First-principles data

Within LAK on r²SCAN geometries, an O atom (bonded to 2 Ga and 1 Zn at 1.80 to 1.99 Å) in amorphous Ga-Zn mixed oxide with a molar Ga-to-Zn ratio of 5:1 (defect-free, quenched sample 3) (remark: such values missed their lab check; a learned potential made the glass) is found to have a ¹⁷O quadrupole coupling C_Q (eQV_zz/h) of 4.51 MHz.
Within r²SCAN with semicore states, an O atom (bonded to 3 Ga at 1.83 to 2.00 Å) in amorphous In-Ga mixed oxide with a molar In-to-Ga ratio of 1:5 (defect-free, quenched sample 7) (remark: such values missed their lab check; a learned potential made the glass) is found to have a ¹⁷O quadrupole coupling C_Q (eQV_zz/h) of 4.77 MHz.
An O atom (bonded to 1 In, 1 Ga and 1 Zn; 3.83 Å from the defect) at an O vacancy (charge +2; the missing O was bonded to 2 Ga and 2 Zn; nearest metals Ga at 2.0 Å, Zn at 2.4 Å, Ga at 2.8 Å, Zn at 2.9 Å and Zn at 3.3 Å) in In-Ga-Zn oxide (amorphous, 1:4:1 metal atomic ratio) was studied in LAK on r²SCAN geometries (remark: such values missed their lab check; a learned potential made the glass), where its ¹⁷O quadrupole coupling C_Q (eQV_zz/h) equals 5.96 MHz.
An O atom (of a hydroxyl; neighbours Zn at 1.97 Å (which has 4 O), Zn at 2.07 Å (4 O), Zn at 2.08 Å (4 O); H at 0.973 Å; 0.97 Å from the defect) at interstitial H (charge +1; as a hydroxyl; nearest metals Zn at 2.5 Å, Zn at 2.5 Å, Zn at 2.5 Å, Zn at 2.8 Å and Zn at 2.8 Å) in amorphous Ga-Zn oxide (Ga:Zn = 1:2) was studied in HSE06 on r²SCAN geometries (remark: such values missed their lab check; a learned potential made the glass), where its ¹⁷O quadrupole coupling C_Q (eQV_zz/h) equals -5.75 MHz and its quadrupolar asymmetry equals 0.31.
Within HSE06 on r²SCAN geometries, an O atom (bonded to 4 In; 3.56 Å from the defect) at an O vacancy holding one H (charge +1; as H on metal; the missing O was bonded to 3 In and 1 Zn; nearest metals In at 1.8 Å, In at 2.0 Å, Zn at 2.2 Å, In at 2.4 Å and In at 3.4 Å) in amorphous In-Zn oxide (In:Zn = 5:1) (remark: such values missed their lab check; a learned potential made the glass; includes a lasting rearrangement of the glass) is found to have a ¹⁷O quadrupole coupling C_Q (eQV_zz/h) of -1.27 MHz.
Within LAK on r²SCAN geometries, an O atom (bonded to 2 In, 1 Ga and 1 Zn at 1.82 to 2.47 Å) in amorphous In-Ga-Zn oxide (In:Ga:Zn = 2:3:1) (defect-free, quenched sample 6) (remark: such values missed their lab check; a learned potential made the glass; the sign means little, as η is near 1) is found to have a ¹⁷O quadrupole coupling C_Q (eQV_zz/h) of -2.76 MHz.
An O atom (bonded to 1 In and 2 Ga; to 1 In and 3 Ga without the defect; 3.15 Å from the defect) at interstitial H (charge +1; as a hydroxyl; nearest metals Zn at 2.4 Å, In at 2.6 Å, Zn at 2.8 Å, Ga at 3.2 Å and Ga at 3.4 Å) in In-Ga-Zn oxide (amorphous, 3:2:1 metal atomic ratio) was studied in r2SCAN meta-GGA (remark: such values missed their lab check; a learned potential made the glass), where its ¹⁷O quadrupole coupling C_Q (eQV_zz/h) equals 4.02 MHz and its quadrupolar asymmetry equals 0.45.
An O atom (bonded to 2 In and 2 Zn at 1.95 to 2.25 Å) in amorphous In-Zn oxide (In:Zn = 1:2) (defect-free, quenched sample 3) was studied in r²SCAN with semicore states (remark: such values missed their lab check; a learned potential made the glass), where its ¹⁷O quadrupole coupling C_Q (eQV_zz/h) equals -1.69 MHz.
Within r2SCAN meta-GGA, an O atom (bonded to 2 In and 2 Zn; 3.12 Å from the defect) at an O vacancy (charge +2; the missing O was bonded to 2 In and 2 Zn; nearest metals In at 2.2 Å, Zn at 2.2 Å, In at 2.4 Å, Zn at 2.5 Å and Zn at 3.2 Å) in amorphous In-Zn oxide (In:Zn = 1:5) (remark: such values missed their lab check; a learned potential made the glass; the structure isn't a minimum in HSE06) is found to have a ¹⁷O quadrupole coupling C_Q (eQV_zz/h) of 2.26 MHz and a quadrupolar asymmetry of 0.51.
Within r²SCAN with semicore states, an O atom (bonded to 1 Ga and 3 Zn at 1.88 to 2.01 Å) in amorphous Ga-Zn mixed oxide with a molar Ga-to-Zn ratio of 1:5 (defect-free, quenched sample 7) (remark: such values missed their lab check; a learned potential made the glass) is found to have a ¹⁷O quadrupole coupling C_Q (eQV_zz/h) of 1.43 MHz.
Within r2SCAN meta-GGA, an O atom (bonded to 1 Ga and 3 Zn; 3.09 Å from the defect) at an O vacancy holding one H (charge +1; as H on metal; the missing O was bonded to 1 Ga and 2 Zn; nearest metals Zn at 1.6 Å, Zn at 1.9 Å, Ga at 2.8 Å, Ga at 3.2 Å and Ga at 3.4 Å) in amorphous Ga-Zn oxide (Ga:Zn = 1:1) (remark: such values missed their lab check; a learned potential made the glass; includes a lasting rearrangement of the glass) is found to have a ¹⁷O quadrupole coupling C_Q (eQV_zz/h) of -2.45 MHz and a quadrupolar asymmetry of 0.51.
Within r²SCAN with semicore states, an O atom (bonded to 1 Ga and 3 Zn at 1.81 to 2.46 Å) in amorphous Ga-Zn oxide (Ga:Zn = 2:1) (defect-free, quenched sample 7) (remark: such values missed their lab check; a learned potential made the glass) is found to have a ¹⁷O quadrupole coupling C_Q (eQV_zz/h) of 3.76 MHz.
Within r2SCAN meta-GGA, an O atom (bonded to 3 In; 3.77 Å from the defect) at an O vacancy holding one H (charge -1; as H on metal; the missing O was bonded to 3 In; nearest metals In at 1.4 Å, In at 2.2 Å, In at 2.6 Å, In at 3.6 Å and Ga at 3.8 Å) in In-Ga-Zn oxide (amorphous, 4:1:1 metal atomic ratio) (remark: such values missed their lab check; a learned potential made the glass; metals trap two of the electrons, and in HSE06 such forms are almost never as stable as charge +1; includes a lasting rearrangement of the glass) is found to have a ¹⁷O quadrupole coupling C_Q (eQV_zz/h) of 5.44 MHz and a quadrupolar asymmetry of 0.23.
Within r²SCAN with semicore states, an O atom (bonded to 4 In at 2.14 to 2.19 Å) in In-Ga-Zn oxide (amorphous, 10:1:1 metal atomic ratio) (defect-free, quenched sample 5) (remark: such values missed their lab check; a learned potential made the glass) is found to have a ¹⁷O quadrupole coupling C_Q (eQV_zz/h) of 2.52 MHz.
An O atom (bonded to 1 In and 3 Zn; 3.85 Å from the defect) at interstitial H (charge -1; as a hydroxyl; nearest metals Zn at 2.5 Å, In at 2.8 Å, In at 3.0 Å, In at 3.1 Å and Zn at 3.2 Å) in In-Ga-Zn oxide (amorphous, 2:1:2 metal atomic ratio) was studied in r2SCAN meta-GGA (remark: such values missed their lab check; a learned potential made the glass; metals trap two of the electrons, and in HSE06 such forms are almost never as stable as charge +1), where its ¹⁷O quadrupole coupling C_Q (eQV_zz/h) equals 3.23 MHz and its quadrupolar asymmetry equals 0.68.
An O atom (bonded to 3 In; 2.68 Å from the defect) at an O vacancy holding one H (charge +1; as H on metal; the missing O was bonded to 3 In and 1 Ga; nearest metals Ga at 1.7 Å, In at 2.4 Å, In at 2.4 Å, In at 2.8 Å and Zn at 3.5 Å) in In-Ga-Zn oxide (amorphous, 5:1:6 metal atomic ratio) was studied in HSE06 on r²SCAN geometries (remark: such values missed their lab check; a learned potential made the glass), where its ¹⁷O quadrupole coupling C_Q (eQV_zz/h) equals 5.29 MHz.
Within LAK on r²SCAN geometries, an O atom (bonded to 2 In and 2 Ga at 1.89 to 2.42 Å) in amorphous In-Ga mixed oxide with a molar In-to-Ga ratio of 2:1 (defect-free, quenched sample 8) (remark: such values missed their lab check; a learned potential made the glass) is found to have a ¹⁷O quadrupole coupling C_Q (eQV_zz/h) of 2.33 MHz.
An O atom (bonded to 1 In and 2 Ga; 3.35 Å from the defect) at interstitial H (charge -1; as H on metal; nearest metals Ga at 1.6 Å, Ga at 2.0 Å, Ga at 2.9 Å, Ga at 3.0 Å and In at 3.1 Å) in amorphous In-Ga mixed oxide with a molar In-to-Ga ratio of 1:2 was studied in LAK on r²SCAN geometries (remark: such values missed their lab check; a learned potential made the glass; usually not the lowest form at this charge), where its ¹⁷O quadrupole coupling C_Q (eQV_zz/h) equals 4.98 MHz.